Calculated properties

Crystal, Symmetry, Method, Result
Sr3Ga2O6, P-1, HSE06, bulk modulus in HSE06 30 GPa; shear modulus in HSE06 29 GPa; Young's modulus in HSE06 65 GPa
Ta2Ni3Ga, P63/mmc, r²SCAN, shear modulus 95 GPa; Young's modulus 249 GPa